First-principles data

r²SCAN gives Ba4InSi in P-1 an indium site moment of -0.16 μ_B.